Simulation summary

Crystal; System; Functional; Average anion displacement relative to the cations [Å]; Effective charge of an anion over its travel [e]
Sn-alloyed polar Pca2₁ HfO2 with Sn on 6.25% of cation sites; (001) film at -2% biaxial strain, one quasi-random Hf30Sn2O64 cell, uniform polarization reversal with oxygen crossing the cation planes, through Pbcm; r2SCAN+rVV10; 0.684; -1.99